Compound & Space group & Theory & Bulk modulus under hydrostatic pressure [GPa] \\
\hline
ZnMoN$_{2}$ & R3m, No. 160 & r2SCAN, under hydrostatic pressure & 259 \\
LuCuTe$_{2}$ & R$\bar{3}$m, No. 166 & r2SCAN+rVV10, under hydrostatic pressure & 62 \\